Simulation summary

Al(C2H5)3_ads → Al(C2H5)2_ads + C2H5_ads on CuAl2(001) (θ phase, Al termination, 21.9 preadsorbed Cu/nm²), slab area 1.46 × 10⁻¹⁴ cm² per cell | harmonic transition-state theory on optB88-vdW//rev-vdW-DF2 (remark: the same calculation in rev-vdW-DF2 missed its lab check on clean surfaces' barriers; the layer has a lower arrangement that the search missed; the surface itself rearranges; counts from the reactant's rearranged layer; the layer is metastable; may be too fast, as any rise to the separated fragments isn't counted) | common logarithm of the reaction probability per molecule striking the surface from the gas at 300 °C 0.0
the reaction Ru(cymene)(chd)* → Ru(cyclo[C(C(CH3)2)CHCHC(CH3)CHCH])(chd)* + H* on Ru(0001) precovered with 0.6 cymene per nm², 1.59 nm² cell, chd: 1,3-cyclohexadiene, cymene: p-cymene | harmonic transition-state theory on r2SCAN+rVV10//rev-vdW-DF2 (remark: the same calculation in rev-vdW-DF2 missed its lab check on clean surfaces' barriers; any barrier to entering the layer is left out; may be too fast, as any rise to the separated fragments isn't counted) | decadic logarithm of the reactive sticking coefficient at 300 °C in the absence of blocking by the layer 0.0
dissociation of adsorbed SiH4 to adsorbed SiH3 and H on Rh(111) with 1.3 preadsorbed acetylacetonate ligands per nm², 1.57 nm² cell, acac: acetylacetonate | harmonic transition-state theory on rev-vdW-DF2 (remark: this method missed its lab check on clean surfaces' barriers; the path may rise further; only an estimate, as no saddle converged; further bonds break past the saddle) | decadic logarithm of the reactive sticking coefficient at 300 °C in the absence of blocking by the layer -0.8
reaction MoCp(CO)2(NO)* → MoCp(CO)(NO)* + CO* on Mo(110) precovered with 11.4 H per nm², slab area 1.75 × 10⁻¹⁴ cm² per cell | harmonic transition-state theory on r2SCAN+rVV10//rev-vdW-DF2 (remark: the same calculation in rev-vdW-DF2 missed its lab check on clean surfaces' barriers; the barrier may be too high, as the path starts above the reactants' lowest state; may be too fast, as any rise to the separated fragments isn't counted) | decadic logarithm of the reactive sticking coefficient at 300 °C in the absence of blocking by the layer 0.0
the reaction Ir(CH2CHCH2)3* → Ir(CH2CHCH2)2* + CH2CHCH2* on Al/Ir-terminated IrAl(110) | harmonic transition-state theory on RPBE//rev-vdW-DF2 (remark: only an estimate, as no saddle converged) | common logarithm of the reaction probability per molecule striking the surface from the gas at 300 °C -15.7
reaction HCl* → Cl* + H* on Al/Ni-terminated NiAl(110) precovered with 8.5 O per nm², slab area 0.94 × 10⁻¹⁴ cm² per cell | harmonic transition-state theory on RPBE//rev-vdW-DF2 (remark: the barrier may be too high, as the path starts above the reactants' lowest state; the surface itself rearranges; the layer rearranges into a higher form than its reference, and a lower one may exist) | decadic logarithm of the reactive sticking coefficient at 300 °C in the absence of blocking by the layer -9.9
SiH2I2* → SiHI2* + H* on O-precovered, Si-terminated tetragonal MoSi2(112) (12.1 O/nm²), slab area 1.24 × 10⁻¹⁴ cm² per cell | harmonic transition-state theory on rev-vdW-DF2 (remark: this method missed its lab check on clean surfaces' barriers; the layer has a lower arrangement that the search missed; the surface itself rearranges; may include a further rebuilding of the surface) | decadic logarithm of the reactive sticking coefficient at 300 °C in the absence of blocking by the layer -7.4
the reaction AlH(CH3)2* → AlH(CH3)* + CH3* on Al/Sc-terminated Al3Sc(111) precovered with 16.4 Al per nm², 1.16 nm² cell | harmonic transition-state theory on RPBE//rev-vdW-DF2 (remark: the surface itself rearranges; counts from the reactant's rearranged layer) | common logarithm of the reaction probability per molecule striking the surface from the gas at 300 °C -1.4
HF(ads) → F(ads) + H(ads) on Ir(211) with 14.6 F atoms per nm² preadsorbed, slab area 1.09 × 10⁻¹⁴ cm² per cell | harmonic transition-state theory on RPBE//rev-vdW-DF2 (remark: the layer has a lower arrangement that the search missed; the layer rearranges into a higher form than its reference, and a lower one may exist; only an estimate, as no saddle converged) | decadic logarithm of the reactive sticking coefficient at 300 °C in the absence of blocking by the layer -21.0
reaction Al(EtCp)I2* → AlI2* + (EtCp)* on Al/Co-terminated CoAl(110) | harmonic transition-state theory on RPBE//rev-vdW-DF2 (remark: the program warned about an electronic state; the barrier may be far too high, as the path may not begin at the reactant's lowest pose) | common logarithm of the reaction probability per molecule striking the surface from the gas at 300 °C -3.1
*AlCl2I → *AlClI + *Cl on the Al/Rh-terminated RhAl(110) facet | harmonic transition-state theory on r2SCAN+rVV10//rev-vdW-DF2 (remark: the same calculation in rev-vdW-DF2 missed its lab check on barriers; the saddle has no imaginary mode on a rigid slab) | common logarithm of the reaction probability per molecule striking the surface from the gas at 300 °C 0.0
reaction Si3H8* → SiH3SiH2* + SiH3* on Si-terminated C54-TiSi2(111) precovered with 10.3 Cl per nm², slab area 1.36 × 10⁻¹⁴ cm² per cell | harmonic transition-state theory on r2SCAN+rVV10//rev-vdW-DF2 (remark: the same calculation in rev-vdW-DF2 missed its lab check on clean surfaces' barriers; the layer has a lower arrangement that the search missed; the saddle has no imaginary mode on a rigid slab; the surface itself rearranges; counts from the reactant's rearranged layer; the top may be too high, as its layer is in a higher form than the reactant's; may include a further rebuilding of the surface) | decadic logarithm of the reactive sticking coefficient at 300 °C in the absence of blocking by the layer -26.7